PET-OMat-S (machine-learned potential) gives HfBaAs2 (P63/mmc) a lowest zone-center optical phonon frequency (negative if imaginary) of 45.01 cm⁻¹.

r2SCAN meta-GGA gives BeCdSe2 (Pmc21) a mean atomic volume of 22.4 Å^3/atom.

HSE06 hybrid DFT gives SnCo2Ge2 (P-3m1) a mean atomic volume of 15.0 Å^3/atom.

PET-OMAD-S (machine-learned potential) gives ordered Cd0.8Zn0.2Te (I-4m2) a bulk modulus of 41 GPa.

AM05 predicts that In4NAs2P (R3m) has a DOS near E_F (about ±0.2 eV) of 0.104 states/eV per atom.

DFT-LDA predicts that SbTe3Se2 (Pm) has a mean atomic volume of 28.1 Å^3/atom.

r2SCAN meta-GGA predicts that ZrScN2 (P4/mmm) (under uniaxial strain of -1.5% in the [110] direction, other dimensions fixed) has an average nearest-neighbor distance ⟨d_NN⟩ of 2.237 angstrom, a shortest N–neighbor distance in the first coordination shell of 2.237 angstrom and a maximum distance from N to its first-shell neighbors of 2.271 angstrom.

DFT (PBEsol) predicts that Pb5C2Ge3 (Cm) (remark: without LO-TO splitting) has a highest phonon wavenumber at q = 0 (without LO–TO splitting) of 470 cm⁻¹.

N12 gives Al8Zr3Lu (P3m1) an enthalpy of formation of -0.54 eV/atom.

PET-OMAD-S+D3(BJ) (machine-learned potential) gives LiBa4CuC2O10 (I-42m) (+0.75% uniaxial strain along [100]) (remark: without LO-TO splitting) a highest phonon wavenumber at q = 0 (without LO–TO splitting) of 1431 cm⁻¹.

r2SCAN meta-GGA predicts that chalcopyrite GaAgS2 (I-42d) (+1.5% (110) biaxial strain) has a lowest zone-center optical phonon frequency (negative if imaginary) of 35.39 cm⁻¹.

HSEsol gives CaTl2F4 (I4/mmm) (remark: without LO-TO splitting) a highest phonon wavenumber at q = 0 (without LO–TO splitting) of 431 cm⁻¹.

PBE0 predicts that Mg2SiO4 (Cmc21) has a computed energy band gap of 7.54 eV. When Mg2SiO4 (forsterite, Pnma) is measured, the band gap is 8.8 eV (298 K, approximate value).

B3LYP predicts that ordered GaAs0.75Sb0.25 (R3m) has a computed energy band gap of 0.58 eV. Measurements on GaAs0.75Sb0.25 (alloy, F-43m) find a band gap of 1.08 eV (film, 300 K, photoemission).

DFT (PBEsol) gives Sr3As2P (P-62m) an enthalpy of formation of -1.09 eV/atom.

HSE06 hybrid DFT predicts that HfSeH2 (R3m) has a computed E_g^dir of 1.304 eV.